We ran r²SCAN on an O atom (bonded to 2 In, 1 Ga and 1 Zn; 3.57 Å from the defect) at an O vacancy holding two H (charge +2; as one H on metal and a hydroxyl; the missing O was bonded to 1 In, 1 Ga and 2 Zn; nearest metals Ga at 1.8 Å, Zn at 2.1 Å, In at 2.3 Å, Zn at 2.5 Å and Zn at 3.3 Å) in amorphous InGaZnO$_4$ quenched at 270 K/ps (remark: not checked against measurements; a learned potential made the glass; without the cell's charged background, about 0.2 eV higher per unit of positive charge; with the core hole its sign may differ) and found that its initial-state O 1s core-level shift (CLS) from the mean O binding energy in the defect-free film is -0.15 eV and its change in the atom's initial-state O 1s binding energy on introducing the defect is -0.19 eV.